First-principles data

At the r2SCAN-D4//ωB97X-D3(BJ) level, the removal of one bromine atom from an isolated TeO2Br2 molecule to leave TeO2Br (remark: not checked against measurements) shows a bond dissociation energy (BDE) at 0 K of 1.65 eV.

According to HSE06, B on O's site in MgAl2O4 spinel (space group Fd-3m) (remark: this charge state isn't settled) has a d_min(B–Al), q = 0 of 2.15 angstrom, a distance of the B atom from the lattice site, charge 0 of 0.26 angstrom, a d_min(B–Al), q = -1 of 2.05 angstrom, a distance of the B atom from the lattice site, charge -1 of 0.19 angstrom, a d_min(B–Al), q = -2 of 1.99 angstrom and a distance of the B atom from the lattice site, charge -2 of 0.15 angstrom.

At the transition-state theory on rev-vdW-DF2//r2SCAN+rVV10 level, the reaction [C4H10O3P]* + Mo(cht)(CO)3 → [C4H10O3P]Mo(cht)(CO)2* + CO (Mo(cht)(CO)3 = tricarbonyl(cycloheptatriene)molybdenum) at a full inhibitor layer of butylphosphonic acid (bound by BuPO3H2 → PC4H10O3* + ½ H2; 5.9 per nm²) on clean Mo(110) (1.54 nm² surface unit cell, gas-phase pressure of 10 Pa) (remark: not checked against measurements; from a constrained structure, not a true saddle; the final products' energy is unknown; with estimated vibrations) shows a log10(net TOF / s⁻¹) at 150 °C, without competing reactions of -85.3, a log10(net TOF / s⁻¹) at 250 °C, without competing reactions of -69.8 and a log10(net TOF / s⁻¹) at 350 °C, without competing reactions of -59.3.

At the ωB97M-V//PBE0-D3(BJ) level, the gas-phase reaction CrO2(OH)2 → CrO2(OH) + OH (remark: not checked against measurements; unsure, as CCSD(T) disagrees) shows a bond dissociation enthalpy (BDE) at 298 K of 312.0 kJ mol⁻¹, a reaction Gibbs free energy at 298 K and 1 bar of 260 kJ mol⁻¹, a reaction Gibbs free energy at 500 K and 1 bar of 225 kJ mol⁻¹ and a reaction Gibbs free energy at 700 K and 1 bar of 192 kJ mol⁻¹.

At the RPBE-D3//r2SCAN+rVV10 level, AlCl3/a-HfO2 with 6.7 surface OH groups per nm² (0.84 intact molecules per nm²) (remark: not checked against measurements; one small patch, and a learned potential made the glass; a bond of the surface opens) shows an adsorption energy with respect to 1/2 Al2Cl6(g) of -1.90 eV.

At the r2SCAN with spin–orbit coupling level, ZrTi2H4 (space group Fd-3m) (r2SCAN-optimized geometry) (remark: its Fermi surface is small, so slight doping could change this greatly) shows a vF (Fermi-surface average) of 2.95 ×10⁵ m/s.

According to r2SCAN on PBEsol geometries, randomly distributed Ti vacancies in titanium monocarbide (TiC) (space group Fm-3m) (Ti-site fraction 12%, overall site fraction 5.8/100) (remark: many defects may have changed form on relaxing; some light atoms bonded to each other) has an approximate Ti share of the projected DOS at the Fermi level of 55 % and an approximate C share of the projected DOS at the Fermi level of 45 %.

According to r2SCAN-D4//ωB97X-D3(BJ), the gas-phase ion-pair formation e⁻ + InMe2(OAc) → InMe(OAc)⁺ + CH3⁻ + e⁻ (remark: not checked against measurements) has a thermodynamic threshold energy at 0 K of 9.19 eV.